{"compound": "Sn2Ge3C", "space_group": "P3m1", "system": "+1.2% biaxial strain in the (10-10) plane", "method": "HSE06", "volume [Å³ per atom]": 22.7}
{"compound": "tetragonal lead titanate", "method": "HSE06", "calculated smallest direct gap [eV]": 3.885}
{"compound": "Sn2Si3Ge5", "space_group": "R3m, No. 160", "method": "PET-OMat-S (machine-learned potential)", "volume [Å³ per atom]": 25.0}
{"compound": "GeSbS3", "space_group": "R-3", "method": "LDA", "remark": "doubtful: the gap is so narrow that the bands may be inverted", "electron effective mass [electron masses]": 0.14}
{"compound": "MgGa", "space_group": "Cmmm", "method": "r2SCAN+D3(BJ)", "remark": "doubtful", "Drude plasma energy (mean over directions) [eV]": 8.277, "resistivity times mean free path, ρλ (mean over directions) [10⁻¹⁶ Ω m²]": 9.932}
{"compound": "chalcopyrite silver aluminum selenide", "system": "+2% [100] uniaxial strain, lateral dimensions fixed", "method": "PBEsol", "remark": "without LO-TO splitting", "highest zone-center phonon [cm⁻¹]": 346}
{"compound": "AlGa2BN4", "space_group": "P-42m, No. 111", "system": "+2.25% shear deformation between [100] and [001]", "method": "HSE06", "calculated band gap [eV]": 4.24}
{"compound": "Mg4ZnCdS6", "space_group": "C2/m", "system": "at 10 GPa", "method": "PBEsol", "static dielectric constant": 15.2}
{"compound": "Ba2MgTe2F2", "space_group": "P-4m2", "method": "PBE0", "lowest optical phonon at the zone centre (negative if imaginary) [cm⁻¹]": 60.69}
{"compound": "CrNi2", "space_group": "Cmcm", "system": "on the lattice of WNi2", "method": "r²SCAN", "remark": "without LO-TO splitting", "highest zone-center phonon [cm⁻¹]": 224}
{"compound": "TaFeNiAl intermetallic", "space_group": "F-43m, No. 216", "system": "in the TaFeIrAl lattice", "method": "PBEsol", "density of states within about 0.2 eV of the Fermi level [states/eV per atom]": 0.771, "mean Fermi velocity [10⁵ m/s]": 2.351, "spin polarisation near the Fermi level [%]": 6.51, "largest spin moment on one atom [μB]": 1.129}
{"compound": "Sc6Ga2C", "space_group": "Fm-3m", "method": "PBEsol", "shear modulus (Hill average) [GPa]": 58.50, "Young's modulus (Hill average) [GPa]": 141.4, "elastic constant C11 [GPa]": 147.2, "elastic constant C12 [GPa]": 47.68, "elastic constant C44 [GPa]": 65.19, "Poisson's ratio (Hill average)": 0.208}
{"compound": "Al4P3As", "space_group": "Amm2, No. 38", "system": "biaxially strained by -3% in the (010) plane", "method": "PBEsol", "calculated smallest direct gap [eV]": 0.781}
{"compound": "ZrTaNb2 intermetallic", "space_group": "Fm-3m, No. 225", "method": "MACE-MPA-0 (machine-learned potential)", "formation energy [eV per atom]": 0.08}
{"compound": "HgZnTeSe", "space_group": "Cm, No. 8", "method": "PBEsol", "formation energy [eV per atom]": -0.33}
{"compound": "Ti4MoWAl6 intermetallic", "space_group": "C2/m, No. 12", "system": "[010] axis strained uniaxially by +1.6%", "method": "r²SCAN", "volume [Å³ per atom]": 15.7}